DFT results

When TlAl₃(BO₃)₄ [C2/c] is calculated with HSE, the theoretical band gap is 3.63 eV.

We ran an optimally tuned hybrid with spin-orbit coupling on Cu₃PS₄ [Pmn2₁] and found that its theoretical band gap is 2.36 eV.